{"formula": "TaNbVMo", "sg": "F-43m", "xc": "r2SCAN + spin-orbit coupling", "magnetocrystalline anisotropy energy per unit volume [MJ/m³]": 0.021, "E_MCA [meV per magnetic atom]": 0.0087}
{"formula": "tetragonal La₂Pt₃AuAs₄", "sg": "P4̄m2, no. 115", "xc": "r²SCAN", "Vzz at the Au nucleus [×10²¹ V/m²]": -5.01, "asymmetry parameter of the electric field gradient at Au": 0.00}
{"formula": "alpha-Bi₂Mo₃O₁₂", "case": "point defect Tm_Bi, site 4e at 0.26 0.63 0.76, in the growth that favours it most", "xc": "r2SCAN with HSE06 band edges", "remark": "further charges may be stable", "formation energy in the 0 charge state with the Fermi level at the valence band maximum [eV]": 0.43}
{"formula": "monoclinic Ni₂RhCu₂", "sg": "C2/m, no. 12", "xc": "r2SCAN + spin-orbit coupling", "magnetocrystalline anisotropy energy per unit volume [MJ/m³]": 0.94, "E_MCA [meV per magnetic atom]": 0.11, "anisotropy field Ba [T]": 5.8, "hardness parameter κ": 2.68, "BH_max limit [kJ/m³]": 33}
{"formula": "tetragonal Hf₄AgAu", "sg": "P4/mmm, no. 123", "xc": "r²SCAN", "Vzz at the Au nucleus [×10²¹ V/m²]": -22.7, "asymmetry parameter of the electric field gradient at Au": 0.00, "Au quadrupolar coupling magnitude [MHz]": 300, "highest ν_NQR(Au) [MHz]": 150}
{"formula": "orthorhombic YMnInSe₃", "sg": "Cmcm, no. 63", "xc": "r²SCAN", "min. magnon speed [km/s]": 1.4}
{"formula": "monoclinic NaTeCl₆", "sg": "C2/m, no. 12", "xc": "HSE", "largest absolute integrated magnetization in any Cl atomic sphere [μ_B]": 0.12, "largest absolute integrated magnetization in any Te atomic sphere [μ_B]": 0.12}
{"formula": "triclinic Ni₃Mn₂V(PO₄)₆", "sg": "P1, no. 1", "xc": "r2SCAN+U", "total magnetic moment per atom [μ_B/atom]": 0.4}